Within r2SCAN+rVV10, 119Sn Mössbauer spectroscopy of Sn2TlKBr6 in R3, #146 is found to have a site-averaged isomer shift δ_IS (CaSnO3 or SnO2 reference) of 3.85 mm/s.

119Sn Mössbauer spectroscopy of Sn4Gd5 in Pnma, #62 was studied in r2SCAN meta-GGA, where its site-averaged isomer shift δ_IS (CaSnO3 or SnO2 reference) equals 1.85 mm/s.

Within r2SCAN+rVV10, 119Sn Mössbauer spectroscopy of Sn3HgCs2S8 in P2_12_12_1, #19 is found to have a site-averaged isomer shift δ_IS (CaSnO3 or SnO2 reference) of 1.35 mm/s.

Within r2SCAN meta-GGA, 119Sn Mössbauer spectroscopy of Sn6CoSb in C2/m, #12 is found to have a site-averaged isomer shift δ_IS (CaSnO3 or SnO2 reference) of 2.40 mm/s.